Simulation summary

[SevenNet-0 (machine-learned potential)] Zr2As3Se (space group P4mm, tetragonal), substitutional sulfur impurity at the selenium site (S_{Se}), 1 in every 4 substituted: substitutional energy = -0.18 eV
[PBE+D3(BJ)] In3GaSe3S (space group P3m1), Si substituting for Ga, 1 in 4: substitutional energy = 1.61 eV
[r2SCAN+rVV10] Si3C2Ge (space group I-4m2, tetragonal), substitutional arsenic impurity at the germanium site (As_{Ge}), 1 in every 5 substituted (remark: doubtful: it includes the strain energy of another functional's geometry): substitutional energy = -0.17 eV
[SevenNet-l3i5 (machine-learned potential)] InN, substitutional germanium impurity at the nitrogen site (Ge_{N}), 1 in every 18 substituted: substitutional energy = 2.30 eV